Simulation summary

r2SCAN+rVV10 gives the Mo(110)/w-Al0.67Sc0.33N(0001)/Mo(110) capacitor in short circuit (8 cation planes thick, ordered alloy with zigzag chains of the rarer cation, bcc Mo strained to fit the film, single domain, with 1/3 O added for each outermost cation at its top interface, polarized away from the top interface) (remark: not checked against measurements) a mean cation–anion relative polar displacement along the plane normal in the bulk of 0.50 Å.
HSE06 predicts that a Mg–Mg defect pair (Mg_Si–Mg_Si) in alpha-quartz SiO2 [P3221] (ground-state configuration in each charge state) (remark: the supercell may bias an open shell's anisotropy; depends on the cell's size; not checked against measurements) has a CTL (-1/-2) referenced to the valence band edge, cell volume changed hydrostatically by -1.5% of 4.199 eV, a CTL (-1/-2) referenced to the valence band edge, cell volume changed hydrostatically by +1.5% of 4.246 eV, a CTL (-1/-2) referenced to the valence band edge, +2% in-plane biaxial strain on (001) of 4.415 eV and a Fermi level above EV at which the stable charge state changes between -1 and -2, for the lowest-energy defect orientation at +1% strain under uniaxial stress along [100] of 4.231 eV.
HSE06 gives a vacancy–Mn defect pair (v_N–Mn_Ga) in alpha-GaN (charge +2, spin 3/2, about Cs symmetry, nucleus: Ga with 4 N at 1.93 to 1.95 Å, 3.24 Å from the atom with the most spin, mean of 2 alike) (remark: may be spin-contaminated; the isotropic part lacks core polarization) a smallest-magnitude principal value of the ⁶⁹Ga hyperfine tensor of 21.3 MHz, a ⁶⁹Ga principal hyperfine coupling constant (second largest in magnitude) of 22.1 MHz and a ⁶⁹Ga principal hyperfine coupling constant (largest in magnitude) of 27.0 MHz.
rev-vdW-DF2 gives Si/Ti-terminated Ti5Si3(0001) with F in a subsurface interstitial position (F coverage 10.4 atoms/nm² (5 per cell), most weakly bound atom at its most stable subsurface site within 2.15 Å of the surface, the rest staying adsorbed) a lowest of the three vibrational frequencies of F (host atoms fixed) of 261 cm-1, a F vib. freq. (fixed host, 2nd highest of 3 modes) of 285 cm-1 and a largest of the three fluorine vibration frequencies in the rigid-lattice approximation of 286 cm-1.
LAK with a full core hole on r2SCAN geometries predicts that the mean spectrum of 8 random O atoms in amorphous oxide of In and Zn in the atomic ratio 2:1 (defect-free quenched configuration #3, spectral broadening 1 eV, measured ZnO peak used as the energy calibration standard) (remark: such values missed their lab check; a learned potential made the glass) has a rising-edge energy at 0.25 Mb in the O K-edge absorption spectrum of 531.55 eV, a centroid energy of the O K-edge absorption spectrum between 528 and 548 eV of 538.38 eV and an O K-edge XAS peak position (only peak) of 533.3 eV.
HSE06 ΔSCF on r2SCAN+rVV10 geometries predicts that a surface Hf atom (bonded to 4 O, and to Cl of the adsorbate; 0.9 Å below the adsorbate-free surface's top heavy atom) beside intact adsorbed SiMe3Cl on bare monoclinic HfO2(001) (coverage 0.95 per nm²) (remark: its lab check passed, but had no case like this; the surface is metastable, as it has a lower form; at best metastable, as a reacted form is lower; a bond of the surface opens; less sure for a transition metal in a compound) has a ΔEB(Hf 4f7/2) relative to the substrate line of 0.28 eV.
RPBE//r2SCAN+rVV10 gives the removal of one surface atom as SiBr4(g) on Br/Si(111), coverage 11.7 Br nm⁻², adsorbed on the clean 2×2 adatom/rest-atom reconstruction (1.53 nm² supercell) (remark: not checked against measurements; a rebuilt layer, which a real surface needn't reach; an upper bound; this coverage is unstable against its neighbours, or a lower structure was missed) a removal energy at the easiest site found, with any ligands taken from the surface of -1.09 eV.
HSE06 on r2SCAN+rVV10 geometries gives polar orthorhombic (Pca21) Hf0.5Zr0.5O2 with Sr on 3.12% of the cation sites and compensating vacancies on 1.56% of the O sites (film constrained in plane to the (001) net of the polar phase, biaxially strained by -1%, own lowest-energy orientation, alloy modeled by one Zr16Hf15SrO63 SQS) (remark: not checked against measurements) a computed electronic band gap (counting any defect levels) of 5.22 eV.
rev-vdW-DF2 on r2SCAN+rVV10 geometries predicts that the reaction Si-OH + CH3OH → Si-OCH3 + H2O of one molecule with one Si-OH bond in OH-containing amorphous SiO2 (OH/Si molar ratio 1/6, cell composition Si36O75H6) (arithmetic mean across 3 typical bonds) (remark: barely checked against measurements; the glass is a bond-switching model; probably about 0.2 eV too low, to judge by coupled cluster on molecules; at some sites a higher saddle may lie on the way) has a saddle-point energy (isolated molecule + pristine glass taken as zero) of 1.05 eV.
PBEsol on HSE06 geometries predicts that Mg on Al's site next to S on N's site in wurtzite AlN [P63mc] (charge +1, spin 1/2, about Cs symmetry, nucleus: Al with 4 N at 1.87 to 1.90 Å, 1.9 Å from the atom with the most spin, mean of 2 alike) (remark: the sign means little, as η is near 1) has a ²⁷Al CQ of 2.87 MHz.
PBEsol ΔSCF on r2SCAN+rVV10 geometries predicts that a surface Ga atom (bonded to 3 O, and to N of the adsorbate; 1.0 Å below the adsorbate-free surface's top heavy atom) beside the adsorbed product of the step O-H* + Ta(NtBu)(NEt2)3 → O-Ta(NtBu)(NEt2)2* + HNEt2 on amorphous InGaZnO4 surface with OH at an areal density of 6.9 nm⁻² (θ = 0.86 nm⁻²) (remark: its lab check passed, but had no case like this; one small patch, and a learned potential made the glass; the surface is metastable, as it has a lower form; the product may have lower forms) has a ΔEB(Ga 2p3/2) relative to the substrate line of 0.22 eV.
transition-state theory on r2SCAN+rVV10 predicts that isolated Rh(ads) at step B (triangular microfacet) of Ir(111) (remark: this method missed its lab check on barriers; the program warned about an electronic state) has an interlayer mass-transport rate per path, hopping mechanism, downward, at 25 °C of 12000 s⁻¹, an interlayer mass-transport rate per path, hopping mechanism, downward, at 100 °C of 520000 s⁻¹, an interlayer mass-transport rate per path, hopping mechanism, downward, at 250 °C of 4e+07 s⁻¹ and an interlayer mass-transport rate per path, hopping mechanism, downward, at 400 °C of 4.4e+08 s⁻¹.
r²SCAN predicts that a Cr-for-Al substitution (Cr_Al) in IrAl [Pm-3m] has a Cr Bader charge of 1.01 e, a μ(Cr) of 3.04 Bohr magnetons, a defect relaxation volume of 1.4 Å^3, a d_min(Cr-Ir) of 2.62 Å and a d_min(Cr-Al) of 2.97 Å.
PBEsol on HSE06 geometries gives a Ga–Ag defect pair (Ga_Zn–Ag_Zn) in B4 ZnO (charge +1, spin 1/2, about C1 symmetry, nucleus: Ag with 4 O at 2.08 to 2.43 Å, part of the defect and with the most spin) (remark: transition-metal guests' couplings missed their lab check; the orbital term is left out, and may be large) an a_iso(¹⁰⁷Ag) of 9.21 MHz and a ¹⁰⁷Ag dipolar hyperfine coupling T (A∥ = a_iso + 2T) of 20.7 MHz.
RPBE//rev-vdW-DF2 predicts that the reaction Rh(Me-amd)(CO)2* → Rh(Me-amd)(CO)* + CO* on Rh(111) precovered with 10.2 O per nm² (1.57 nm² cell, Me-amd: N,N'-dimethylacetamidinate) (remark: the reactant is unbound in this method, so this means little; the top lies below the separated reactants or products) has an intrinsic activation energy of the surface step, from the adsorbed reactant of -0.46 eV.
optB88-vdW//rev-vdW-DF2 predicts that the reaction 1/2 [Cu(iPr-amd)]2(g) + 1/2 AlH3(N(CH3)3)(g) → Cu(s) + 1/2 AlH2(iPr-amd)(g) + 1/2 HiPr-amd(g) + 1/2 N(CH3)3(g) (HiPr-amd: N,N'-diisopropylacetamidine, iPr-amd: N,N'-diisopropylacetamidinate) (remark: this method missed its lab check, putting depositions too far uphill) has a ΔEel for the reaction of -0.83 eV, a reaction free energy at 200 °C with each gas at 1 bar of -1.29 eV, a reaction free energy at 300 °C with each gas at 1 bar of -1.39 eV and a reaction free energy at 400 °C with each gas at 1 bar of -1.49 eV.
HSE06 predicts that a vacancy–N defect pair (v_La–N_O) in rhombohedral perovskite LaAlO3 (ground-state configuration in each charge state) (remark: rough, as the host's stress is far from linear; the supercell may bias an open shell's anisotropy; not checked against measurements) has a strain derivative of the defect formation energy, dE_f/dε, for biaxial tension in the (001) plane, q = +1, EF at the VBM of -19 meV/%, a minimum ∂E_form/∂ε over orientations, uniaxial tension along [100] with lateral relaxation, charge state +1, Fermi level at Ev of -102 meV/% and an upper limit over orientations of the formation energy vs. tensile strain slope, uniaxial stress along [100], charge +1, Fermi energy at the valence band edge of 47 meV/%.
RPBE//r2SCAN+rVV10 gives the etch step *La + *OH + HF(g) → *La-F + H2O(g) (HF turning OH into H2O) on hydroxylated hexagonal La2O3(0001), with 10.0 OH per nm² (cell area 1.20 nm²) (remark: not checked against measurements; a better way to the gas may need less; a higher saddle may lie on the way; the saddle covers only a later part of the step; the surface has many forms, and lower ones may exist; the surface is metastable, as it has a lower form) an overall activation energy (maximum energy rise from any state to any later state, desorption included) of 0.38 eV.
r2SCAN+rVV10 on rev-vdW-DF2 geometries predicts that an ordered monolayer of the amine C12H27N (R-NH2 → RNH2*, R = dodecyl) on bare CoSi2(111), ending in a Si-Co-Si trilayer (Γ = 5.47 molecules nm⁻², 2/cell) (remark: not checked against measurements) has a surface work function prior to functionalisation of 5.34 eV.
DD-RSH-CAM predicts that a Re-for-Hf substitution (Re_Hf) in ordered Hf0.5Zr0.5O2 [Cmmm] has a minimum Re–O interatomic distance in charge state -3 of 2.06 Å and a magnitude of the Re displacement from its lattice site for defect charge -3 of 0.27 Å.
LAK on r2SCAN geometries gives an O atom (bonded to 3 Ga; 3.98 Å from the defect) at an O vacancy (charge +2; the missing O was bonded to 1 In and 2 Ga; nearest metals In at 1.8 Å, Ga at 2.2 Å, Ga at 2.5 Å, In at 3.2 Å and Ga at 3.5 Å) in amorphous indium gallium zinc oxide with an atomic ratio of In:Ga:Zn = 1:4:1 (remark: such values missed their lab check; a learned potential made the glass; includes a lasting rearrangement of the glass) an oxygen-17 quadrupolar coupling C_Q of 5.16 MHz.
DD-PBE0 on r2SCAN geometries predicts that Ga interstitial in a-Ga2O3 (defect charge +1, EF at mid-gap, mean over cells (lowest-energy site in each)) (remark: not checked against measurements; a learned potential made the glass; charge or spin leaves the guest in some cells; an electronic state is unsure) has a solution energy with a gas-phase Ga atom as reference of -3.81 eV.
PBEsol on rescaled r2SCAN geometries gives a free-standing 2.04 nm diameter [100] nanowire of WSi2 [I4/mmm] (78 atoms per repeat, as W26Si52) (remark: functionals differ widely on its moments; its moments gain little, and may vanish with more k-points) a N(EF) of 0.460 states/(eV atom).
G0W0@ωB97X-D3(BJ)//ωB97X-D3(BJ) predicts that gaseous GaCl2(NMe2) (name: dichloro(dimethylamido)gallium) (remark: not checked against measurements) has a vertical ionization energy from occupied level 8 (counted from the HOMO, degenerate levels as one) of 14.3 eV, a vertical ionization energy from occupied level 9 (counted from the HOMO, degenerate levels as one) of 15.0 eV, a vertical ionization energy from occupied level 10 (counted from the HOMO, degenerate levels as one) of 15.6 eV, a vertical ionization energy from occupied level 11 (counted from the HOMO, degenerate levels as one) of 15.9 eV, a vertical ionization energy from occupied level 12 (counted from the HOMO, degenerate levels as one) of 16.9 eV and a vertical ionization energy from occupied level 13 (counted from the HOMO, degenerate levels as one) of 20.6 eV.